r²SCAN ΔSCF on r²SCAN+rVV10 geometries gives a Ta atom (bonded to 5 F, and to O of the surface) of intact adsorbed TaF5 on α-cristobalite SiO2(101) with 4.9 single silanols per nm² (coverage 0.61 per nm²) (remark: not checked against measurements; less sure for a transition metal in a compound) an initial-state part of the Ta 4f7/2 shift (relative to Ta bonded to 5 F in gaseous TaF5) of -0.39 eV.
optB88-vdW//rev-vdW-DF2 predicts that CH2N* → CH2* + N* on Rh(111) (remark: the same calculation in rev-vdW-DF2 missed its lab check) has an activation barrier from the adsorbed reactant of 1.55 eV.